Calculations on CdGeO3 ilmenite (space group R-3) with DFT (r2SCAN) yield a G of 61 GPa and a Young's modulus E of 163 GPa.

Calculations on the (111) surface of Ti3Cr3O (space group Fd-3m) (no spin) with DFT (PBEsol) yield a surface energy of 2.47 J/m^2.